First-principles data

TaW4 (I4/m) by DFT-LDA (remark: doubtful: it includes the strain energy of another functional's geometry) => E_f -0.06 eV/atom
BeHg3Te4 (I-42m) by MACE-MPA-0 (machine-learned potential) => E_f -0.22 eV/atom
TaNb2Al (P4/mmm) by HSE06 hybrid DFT (remark: doubtful: it includes the strain energy of another functional's geometry) => E_f -0.22 eV/atom
Ca8BiSbTe4Br2 (C222) by DFT (PBEsol) => E_f -1.52 eV/atom
rubidium manganese bromide (P63/mmc) by SOGGA (remark: not the ground state) => E_f -1.26 eV/atom
HgZn2SeTe2 (Cm) by HSE06 hybrid DFT => E_f -0.53 eV/atom
Ga5AlAs2Sb4 (Pm) by HSE06 hybrid DFT => E_f -0.31 eV/atom
Ta3Te5Se (Cm) by r2SCAN+D3(BJ) => E_f -0.50 eV/atom
Mg4In5Ga (P4/mmm) by DFT (PBEsol) => E_f -0.09 eV/atom
NaCaP (F-43m) by DFT (PBEsol) => E_f -0.82 eV/atom
Mg2NiAg (P4/mmm) by PET-OMat-S (machine-learned potential) => E_f -0.19 eV/atom
Hf3N4 (R-3m) by r2SCAN+SOC (remark: doubtful: it includes the strain energy of another functional's geometry) => E_f -1.79 eV/atom
Fr2MgSeS (Ima2) by DFT (PBEsol) => E_f -1.22 eV/atom
Rb2MgFeH6 (P-3m1) by r2SCAN meta-GGA => E_f -0.29 eV/atom
copper disulfide (R-3m) by r2SCAN meta-GGA => E_f -0.18 eV/atom
MoCrAs3P (Cm) by rMS-RPBEl (remark: doubtful: it includes the strain energy of another functional's geometry) => E_f -0.25 eV/atom
TaWS2Se2 (R3m) by r2SCAN+rVV10 (remark: doubtful: it includes the strain energy of another functional's geometry) => E_f -0.92 eV/atom
Zr2CoNi3Ge3 (Amm2) by HSE06 hybrid DFT => E_f -0.55 eV/atom
Pd3Te4 (Fd-3m) by r2SCAN+SOC (remark: doubtful: it includes the strain energy of another functional's geometry) => E_f -0.33 eV/atom
La2PtGa (P21/m) by OFR2 (remark: doubtful: it includes the strain energy of another functional's geometry) => E_f -0.89 eV/atom
Sc6WSb2 (P-62m) by DFT (PBEsol) => E_f -0.53 eV/atom
rhenium triiodide (P21/m) by HSE06 hybrid DFT (remark: doubtful: it includes the strain energy of another functional's geometry) => E_f -0.19 eV/atom; vs experiment: ReI3 (phase not stated): formation enthalpy -10 kJ/mol (single crystal, 298 K)
La2PdCu (Amm2) by vdW-DF-cx (remark: doubtful: it includes the strain energy of another functional's geometry) => E_f -0.41 eV/atom
La4Zn3Ga (R-3m) by HSE06 hybrid DFT => E_f -0.42 eV/atom